First-principles data

Within HSE06@PBE, the (010) β-NaFeO2-type magnesium silicon nitride surface (thickness t = 9.7 Å) is found to have an electron affinity of 2.13 eV. Within PBE+D3(BJ), a sheet of CdI2-type tin(IV) selenide (1-layer slab) is found to have an electron affinity of 5.20 eV. In experiments on SnSe2 (P-3m1), the electron affinity is 5.18 eV (n-type). the (010) In2GaSb3 surface [Imm2] (thickness t = 20.3 Å) was studied in hybrid DFT (HSE06), where its electron affinity equals 3.97 eV. Within PBE0@PBE, a sheet of SnSSe [P3m1] (1 layer) (remark: doubtful) is found to have an electron affinity of 4.53 eV. Within DFT (PBEsol), a sheet of WMoTe4 [Pmma] (3 layers thick) is found to have an electron affinity of 3.91 eV. The (100) surface of In2Al3P5 [Imm2] (4.0 Å film) was studied in HSE06@PBE, where its electron affinity equals 3.45 eV. A neutral V_S center (3-fold site) in a sheet of titanium trisulphide (TiS3) (32-atom simulation cell) was studied in DFT-LDA (remark: doubtful), where its electron affinity equals 5.33 eV. Within DFT-LDA, a sheet of arsenic(III) iodide (AsI3) [P-31m] (4 layers thick) is found to have an electron affinity of 4.39 eV. Within DFT (PBEsol), a (101) slab of thallium gallium ditelluride (TlGaTe2) [I4/mcm] (thickness t = 10.5 Å) is found to have an electron affinity of 4.20 eV. A sheet of In2SeS [R3m] (4 layers thick) was studied in r²SCAN+rVV10 (remark: doubtful), where its electron affinity equals 4.49 eV. Within DFT (PBE), the (100) SnMgO2 surface [P4/nmm] (thickness t = 6.2 Å) is found to have an electron affinity of 3.56 eV. the (010) TlBS3 surface [P2_1/c] (thickness t = 11.8 Å) was studied in DFT-LDA, where its electron affinity equals 3.16 eV. the (11-20) TlAlSSe surface [R3m] (thickness t = 5.5 Å) was studied in DFT-LDA, where its electron affinity equals 3.65 eV. Within PBE0@PBE, a sheet of boron nitride (BN) [P-6m2] (1-layer slab) is found to have an electron affinity of 0.68 eV. As measured, BN (cubic, F-43m) has an electron affinity of -0.3 eV. A (110) film of Cd2As2O7 (about 11 Å thick, with Se for the outermost O) was studied in PBEsol+D3(BJ), where its electron affinity equals 4.63 eV. Within PBE+D3(BJ), a sheet of Bi4S3Se3 [C2/m] (1-layer slab) is found to have an electron affinity of 5.12 eV. the (010) orthorhombic lead difluoride surface (thickness t = 3.9 Å) was studied in LAK, where its electron affinity equals 1.94 eV. Within HSE06@PBE, a (100) film of InGaO3 (thickness: approx. 13 Å, indexing: ordered cell, substitution: Al for outermost In) is found to have an electron affinity of 4.21 eV. Within HSE06@PBE, a sheet of HgSbS3 is found to have an electron affinity of 4.63 eV. Within HSE06@PBE, the (11-20) B2AsSb surface [R3m] (thickness t = 8.9 Å) is found to have an electron affinity of 4.19 eV. Within HSE06@PBE, the (11-20) wurtzite boron monophosphide surface [P6_3mc] (thickness t = 14.4 Å) is found to have an electron affinity of 4.06 eV. A (001) slab of stishovite (silicon dioxide) (thickness t = 6.7 Å) was studied in HSE06@PBE, where its electron affinity equals 4.06 eV. In the lab, SiO2 (amorphous) shows an electron affinity of 0.9 eV (298 K). The (11-20) surface of In3P2As [P3m1] (4.3 Å film) was studied in B3LYP, where its electron affinity equals 3.06 eV. A (11-20) slab of sodium bismuth disulfide (NaBiS2) [R-3m] (thickness t = 4.0 Å) was studied in DFT-LDA, where its electron affinity equals 2.84 eV.